{"compound": "a-HfO₂ (6.7 OH/nm²)", "system": "reaction BuCCH → C6H9* + H* (by C-H scission; BuCCH = 1-hexyne), surface cell area 1.19 nm²", "method": "r2SCAN+rVV10", "remark": "one patch of a glass that a learned potential made", "dTS(H–O) of the bond formed in the reaction [Å]": 1.21, "dTS(C–Hf) of the bond formed in the reaction [Å]": 2.47, "dTS(C–H) of the bond cleaved in the reaction [Å]": 1.38, "lower bound on the saddle-point imaginary frequency [1/cm]": 820}
{"compound": "α-cristobalite SiO₂(101) with single silanols (one OH per surface Si) at 4.9 per nm²", "system": "reaction O-Si(SiCl3)Cl2* + H2O → O-Si(SiCl3)Cl(OH)* + HCl (co-reactant's ligand exchange; following O-H* + Si2Cl6 → O-Si(SiCl3)Cl2* + HCl; the grafted Si is bonded to one O of the surface; SiCl3 = trichlorosilyl), 1.63 nm² supercell", "method": "transition-state theory on HSE06-D3(BJ)//r2SCAN+rVV10", "remark": "r2SCAN+rVV10 missed its lab check on barriers", "log10 k (s⁻¹) for barrier crossing from the adsorbed state, 300 °C": 7.4, "log10 k (s⁻¹) for barrier crossing from the adsorbed state, 400 °C": 8.1}